[PBEsol] RuCo2Ni (11-20) surface (P-6m2), 7.7 Å film: surface energy σ = 2.96 J/m²
[HISS] Ca2LaTaO6 (C2/m), (010) surface, 5.9 Å film: computed E_g^dir = 4.537 eV